Calculated properties

According to DFT-PBEsol, MnCoNi6 (space group Pmm2) (+2% [010] uniaxial strain) has an average volume per atom of 10.7 A^3/atom. According to DFT-PBE, SnGe7Si4 (space group Cm) ((010) plane strained biaxially by -0.75%) has an average volume per atom of 23.3 A^3/atom.